Computed values

Q: What does r²SCAN give for Sr4GeSe2 in No. 122?
A: The V/N is 31.2 Å^3/atom.